Simulation summary

formula, symmetry, system, experimental value, functional, remark, result
ordered Hf₀.₅Zr₀.₅Cr₂, "P3̄m1, No. 164", -, -, OFR2, -, D(E) averaged from about 0.4 eV below to about 0.4 eV above EF 0.891 states/eV per atom
Li₃NbS₂Se₂, "Cmm2, No. 35", biaxially strained by -0.8% in the (100) plane, -, DFT-PBEsol, doubtful, directional harmonic mean hole mass ⟨1/mh*⟩⁻¹ 1.759 m₀
thortveitite-type magnesium pyroarsenate, -, "+2% strain along the [010] axis, no transverse cell relaxation", -, DFT-r2SCAN, -, mean nearest-neighbor separation 1.760 angstrom; minimum first-shell coordination distance d_min of O 1.685 angstrom; longest O bond length in the first coordination shell 1.717 angstrom
ordered In₀.₂₅Ga₀.₇₅Sb₀.₅As₀.₅, "P3m1, No. 156", "+3.6% strain along the [11̄00] axis, no transverse cell relaxation", -, DFT-PBEsol, -, E_strained − E_unstrained 9.481 meV per atom; σ_uniaxial (tensile > 0) 3.044 GPa
Zn₂SbTi₃O₈, "R3̄m, No. 166", biaxially strained by +2% in the (101̄0) plane, -, MACE-MPA-0 (machine-learned potential), -, mean atomic volume 12.2 Å3/atom
C₂N₂S₃, "Pnma, No. 62", -, -, rVV10, without LO-TO splitting, highest-frequency Γ mode without LO–TO splitting 2117 cm⁻¹
hexagonal diamond Si, P63/mmc, +1.5% shear strain between [11-20] and [0001], unstrained Si (Fd-3m): hole mass = 0.5 m_e (density-of-states), DFT (LDA), doubtful: the gap is so narrow that the bands may be inverted, directional harmonic mean hole mass ⟨1/mh*⟩⁻¹ 0.266 m₀
MoPt3Co2, P-6m2, -, -, DFT-PBEsol, -, calculated band-gap energy 0.00 eV
Nd₂FeIrO₆, "P4/mmm, No. 123", -, -, DFT-PBEsol, -, ΔEf -2.03 eV/atom
Y₄N₂STe₂, "C2/m, No. 12", uniaxial [001] strain of +0.8%, -, DFT-HSE06, -, calculated Eg (direct) 1.779 eV; E_strained − E_unstrained 0.195 meV per atom; σ_uniaxial (tensile > 0) 0.381 GPa
calcium pentafluoroaluminate (CaAlF₅), "Immm, No. 71", -, -, DFT-PBEsol, -, electron effective mass m* 0.59 m₀
ScMn6Sn4Ge2, P6/mmm, -, -, DFT-PBE, -, magnetic moment 0.97 Bohr magnetons per atom
CaB₂O₃F₂, "P31m, No. 157", -, -, DFT-r2SCAN, -, directional harmonic mean hole mass ⟨1/mh*⟩⁻¹ 1.659 m₀; C11 260.4 GPa; C12 81.46 GPa; C13 14.61 GPa; C33 141.1 GPa
C₃₂H₂₂CuN₈O₄S₄, "P1, No. 1", P = 4 GPa, -, r²SCAN+D3(BJ), -, maximum spin magnetic moment on a single atom 0.354 μB
TlGaSeTe, "R3m, No. 160", -, -, r²SCAN+D3(BJ), -, mean atomic volume 30.5 Å3/atom
Cu₃GaTe₄, "I4̄2m, No. 121", with the lattice vectors of Ag₃GaTe₄, -, DFT-r2SCAN, -, C33 37.99 GPa; C44 20.08 GPa; VRH Poisson's ratio 0.227; longitudinal wave speed cL in a polycrystal 2.890 km s⁻¹; transverse sound velocity vt of the polycrystalline aggregate 1.718 km s⁻¹; Debye temperature derived from elastic moduli 180.7 K